First-principles data

Q: What does mBEEF give for Mo3Cr5 in P4/mmm?
A: The average volume per atom is 13 Å^3/atom.

Q: What does LDA give for CdZnPb2Bi4 in I-4?
A: The mean density of states in a window of roughly ±0.2 eV centred on E_F is 0.168 states/eV per atom, the arithmetic mean of the Voigt and Reuss shear moduli is 13.59 GPa, the Hill Young's modulus E_H is 36.64 GPa, the C11 is 51.31 GPa, the C12 is 34.62 GPa and the C13 is 34.10 GPa.

Task: estimate the HISS result for Co6Zn3Si2Ge in Cmmm.
Answer: average volume per atom 11 Å^3/atom

Task: estimate the AM05 result for V3Mn in Cmmm.
Answer: mean density of states in a window of roughly ±0.2 eV centred on E_F 0.940 states/eV per atom and average band velocity magnitude at E_F 3.801 10⁵ m/s